- C28H18N6 (P-1), at 1.5 GPa: HSE06+D3(BJ) theoretical band-gap energy 0.46 eV
- MgBeSnPbAs4 (No. 5): DFT (PBEsol) mean atomic volume 25.2 Å^3/atom
- TiAlCu3 (No. 160), R3m ordering, 50% unlike pairs: DFT (r2SCAN) heat of formation -0.15 eV atom⁻¹
- TaFeSb (No. 186): DFT (PBEsol) heat of formation -0.11 eV atom⁻¹
- atokite (Pd3Sn): BEEF-vdW Hill shear modulus 52.65 GPa, Hill-averaged Young's modulus 139.5 GPa, c11 184.8 GPa, c12 107.2 GPa, c44 64.62 GPa, Voigt-Reuss-Hill Poisson ratio ν_VRH 0.325
- Nb2VMn3 (No. 194), ferromagnetic alignment: rVV10 (remark: doubtful) largest local magnetic moment (spin contribution) 0.795 Bohr magnetons
- Al3PSeS2 (Cm): r²SCAN+rVV10 (remark: doubtful) directional harmonic mean hole mass ⟨1/m_h*⟩⁻¹ 0.956 m₀
- Al2NP (R3m), at 8 GPa: vdW-DF3-opt2 mean atomic volume 14.2 Å^3/atom
- chalcopyrite MgSiAs2 (I-42d): TASK median of the optical transition energies 5.468 eV
- Sc4PdPt2Ga (No. 166), uniaxial strain ε = -0.75% along [0001]: SevenNet-0 (machine-learned potential) E_strain 0.148 meV/atom, uniaxial stress σ (positive in tension) -0.333 GPa
- S (C2/c), +4.5% shear strain between [010] and [001]: DFT (LDA) (remark: doubtful) conduction-band effective mass 0.31 m₀
- NbMo2S3Se3 (No. 156): GFN1-xTB (tight binding) (remark: doubtful: it relaxed to a cell whose proportions differ from the given one's by over 8%) mean atomic volume 17.9 Å^3/atom